Formula & Space group & Theory & Result \\
\hline
monoclinic Bi$_2$AgSbTe$_4$ & P2/m & r²SCAN+rVV10 & ε$_2$^inter(3 eV) 9.3; ε$_2$^inter(5 eV) 1.6 \\
CaMgIn6 & P4/mmm & r²SCAN & ε$_2$^inter(3 eV) 6.0; ε$_2$^inter(5 eV) 2.7 \\
monoclinic ordered Ag$_2$In$_{2.5}$Ga$_{0.5}$ & C2/m & r²SCAN & ε$_2$^inter(0.5 eV) 140; ε$_2$^inter(0.75 eV) 93; ε$_2$^inter(1 eV) 83; ε$_2$^inter(1.25 eV) 51; ε$_2$^inter(1.5 eV) 33; ε$_2$^inter(2 eV) 16 \\
monoclinic RhCa$_2$Ge$_2$ & C2/m & r²SCAN & ε$_2$^inter(0.5 eV) 25; ε$_2$^inter(0.75 eV) 31; ε$_2$^inter(1 eV) 17; ε$_2$^inter(1.25 eV) 14; ε$_2$^inter(1.5 eV) 15; ε$_2$^inter(2 eV) 15 \\
La5BiSb4 & R-3m & r²SCAN+rVV10 & ε$_2$^inter(0.5 eV) 6.1; ε$_2$^inter(0.75 eV) 12; ε$_2$^inter(1 eV) 12; ε$_2$^inter(1.25 eV) 12; ε$_2$^inter(1.5 eV) 11; ε$_2$^inter(2 eV) 9.3 \\
tetragonal Ga$_4$Mg$_2$Ge & I4/mmm & r²SCAN & ε$_2$^inter(3 eV) 22; ε$_2$^inter(5 eV) 4.5 \\
Ca2Ir3Ga & R-3m & r²SCAN & ε$_2$^inter(3 eV) 9.3; ε$_2$^inter(5 eV) 6.0 \\
hexagonal InIrLa & P$\bar{6}$2m & r²SCAN & ε$_2$^inter(3 eV) 14; ε$_2$^inter(5 eV) 9.4 \\
cubic RuFeMnV & F$\bar{4}$3m & r²SCAN & ε$_2$^inter(0.5 eV) 71; ε$_2$^inter(0.75 eV) 62; ε$_2$^inter(1 eV) 67; ε$_2$^inter(1.25 eV) 50; ε$_2$^inter(1.5 eV) 49; ε$_2$^inter(2 eV) 36 \\
tetragonal Sn$_2$In$_2$Au$_7$Ag & I4/mmm & r²SCAN & ε$_2$^inter(3 eV) 5.8; ε$_2$^inter(5 eV) 3.8 \\
Mg4NiRh5 & P4/mmm & r²SCAN & ε$_2$^inter(3 eV) 10; ε$_2$^inter(5 eV) 5.3 \\
La8IrIn2 & C2/m & r²SCAN & ε$_2$^inter(0.5 eV) 71; ε$_2$^inter(0.75 eV) 53; ε$_2$^inter(1 eV) 40; ε$_2$^inter(1.25 eV) 35; ε$_2$^inter(1.5 eV) 33; ε$_2$^inter(2 eV) 23 \\
tetragonal Al$_3$HfSc$_4$ & P4/mmm & r²SCAN & ε$_2$^inter(3 eV) 15; ε$_2$^inter(5 eV) 6.5 \\
La3Cu2Al3 & Cmcm & r²SCAN & ε$_2$^inter(3 eV) 9.6; ε$_2$^inter(5 eV) 7.1 \\
Ti5Nb2Mo5 & C2/m & r²SCAN & ε$_2$^inter(0.5 eV) 145; ε$_2$^inter(0.75 eV) 81; ε$_2$^inter(1 eV) 54; ε$_2$^inter(1.25 eV) 40; ε$_2$^inter(1.5 eV) 32; ε$_2$^inter(2 eV) 25 \\
tetragonal Al$_2$Os$_2$LaB & P4/mmm & r²SCAN & ε$_2$^inter(3 eV) 8.2; ε$_2$^inter(5 eV) 12 \\
Ni2IrPt & P4/mmm & r²SCAN & ε$_2$^inter(3 eV) 12; ε$_2$^inter(5 eV) 5.0 \\
cubic Ir$_4$Mg$_8$B & Fd$\bar{3}$m & r²SCAN & ε$_2$^inter(0.5 eV) 60; ε$_2$^inter(0.75 eV) 43; ε$_2$^inter(1 eV) 33; ε$_2$^inter(1.25 eV) 24; ε$_2$^inter(1.5 eV) 21; ε$_2$^inter(2 eV) 24 \\
orthorhombic GaZnSr & Imm2 & r²SCAN & ε$_2$^inter(3 eV) 12; ε$_2$^inter(5 eV) 3.9 \\
YNiZn2 & Cmcm & r²SCAN & ε$_2$^inter(0.5 eV) 66; ε$_2$^inter(0.75 eV) 47; ε$_2$^inter(1 eV) 32; ε$_2$^inter(1.25 eV) 26; ε$_2$^inter(1.5 eV) 20; ε$_2$^inter(2 eV) 17 \\
tetragonal IrCo & P4/mmm & r²SCAN & ε$_2$^inter(3 eV) 13; ε$_2$^inter(5 eV) 7.0 \\
NiCu2Au & I4/mmm & r²SCAN & ε$_2$^inter(3 eV) 10; ε$_2$^inter(5 eV) 5.3 \\
monoclinic Ag$_2$PtPd$_3$ & P2$_1$/m & r²SCAN & ε$_2$^inter(0.5 eV) 107; ε$_2$^inter(0.75 eV) 57; ε$_2$^inter(1 eV) 39; ε$_2$^inter(1.25 eV) 30; ε$_2$^inter(1.5 eV) 24; ε$_2$^inter(2 eV) 17 \\
tetragonal PtCoTi$_2$ & P4/mmm & r²SCAN & ε$_2$^inter(0.5 eV) 87; ε$_2$^inter(0.75 eV) 59; ε$_2$^inter(1 eV) 47; ε$_2$^inter(1.25 eV) 36; ε$_2$^inter(1.5 eV) 29; ε$_2$^inter(2 eV) 18 \\